DFT results

rev-vdW-DF2 predicts that RhCp(CO)2 adsorbed on Rh(211) precovered with 1.7 (Cp) per nm² (1.78 nm² cell) (remark: the layer rearranges into a higher form than its reference, and a lower one may exist; an adsorbate's ring lies on the surface, and has nearly left its metal; the search may have missed a lower arrangement of the layer) has a C–O bond length in the adsorbate of 1.19 angstrom.